Li<sub>2</sub>InAsS<sub>4</sub> in No. 74 | hybrid DFT (HSE06) | computed band-gap energy 1.86 eV
YScSb in No. 129 | DFT (r2SCAN) (remark: metallic, and in good metals electrons carry most of the heat) | electron thermal conductivity k<sub>e</sub> at 300 K (WF law) 15 W m-1 K-1 | ratio of bulk modulus to shear modulus 1.57 | longitudinal wave velocity 4.97 km s⁻¹ | transverse sound velocity 2.92 km s⁻¹ | Debye-averaged speed of sound 3.23 km s⁻¹ | θ<sub>Debye</sub> 326 K | minimal lattice thermal conductivity (k<sub>min</sub>) 0.69 W m-1 K-1
TaRu<sub>3</sub> in No. 187 | DFT (r2SCAN) | shear modulus G 60.5 GPa | tensile modulus 169 GPa | Poisson ratio 0.40 | ρ 13.7 g/cc | bulk modulus (K) 284 GPa | elastic anisotropy index Aᵁ 4.4
AgNb<sub>2</sub>Se<sub>4</sub> in No. 156 | r2SCAN+rVV10 (remark: metallic, and in good metals electrons carry most of the heat) | ratio of bulk modulus to shear modulus 2.19 | longitudinal wave velocity 3.67 km s⁻¹ | transverse sound velocity 1.96 km s⁻¹ | Debye-averaged speed of sound 2.19 km s⁻¹ | θ<sub>Debye</sub> 235 K | minimal lattice thermal conductivity (k<sub>min</sub>) 0.55 W m-1 K-1